Benchmark for Dy3Ni6Ga2 (Im-3m)

Lattice constant a
- calculated, GGA-PBE: 8.874 Å
- lab: 8.862 Å (Ce3Ni6Si2 type)